Calculated properties

orthorhombic HfO2 (Pbcn, nonpolar) with cation substitution levels of 3.12% La and 3.12% Y and a compensating O-site vacancy fraction of 1.56% (zero pressure, one Hf30LaYO63 SQS) was studied in DFT (r2SCAN) (remark: not checked against measurements), where its energy relative to the polar Pca21 phase equals 37.1 meV per formula unit.
Within r2SCAN+rVV10, monoclinic (P21/c) Hf0.5Zr0.5O2 with Ho on 12.5% of the cation sites and compensating vacancies on 3.12% of the O sites (stress-free, one quasi-random Hf14Zr14Ho4O62 cell) (remark: not checked against measurements) is found to have an energy relative to the polar Pca21 phase of -14.1 meV per formula unit.
Within r2SCAN+rVV10, Si-doped tetragonal Hf0.75Zr0.25O2 (P42/nmc) with 6.25% of the cation sites substituted (zero pressure, one Hf23Zr7Si2O64 SQS) (remark: this method missed its lab check; the tetragonal cell is distorted, and is tetragonal only on average) is found to have an energy relative to the polar Pca21 phase of -20.4 meV per formula unit.
Within r2SCAN+rVV10, tetragonal (P42/nmc) Hf0.5Zr0.5O2 with Cr on 12.5% of the cation sites and compensating vacancies on 3.12% of the O sites (stress-free, one quasi-random Hf14Zr14Cr4O62 cell) (remark: this method missed its lab check; the tetragonal cell is distorted, and is tetragonal only on average) is found to have an energy relative to the polar Pca21 phase of 16.3 meV per formula unit.